Q: What does DFT (r2SCAN) give for orthorhombic Al₃Au₂HfPtZr₂ (Amm2, no. 38)?
A: The shear modulus is 77.1 GPa, the tensile modulus is 199 GPa, the negative ratio of transverse to axial strain is 0.29, the ρ is 10.5 g/cc, the incompressibility K is 155 GPa and the universal anisotropy index A^U is 0.32.

Task: estimate the r2SCAN+rVV10 result for MgIn2Te2Se2 (C2).
Answer: shear modulus 15.0 GPa, tensile modulus 38.6 GPa, negative ratio of transverse to axial strain 0.29, ρ 4.98 g/cc, incompressibility K 29.6 GPa and universal anisotropy index A^U 1.3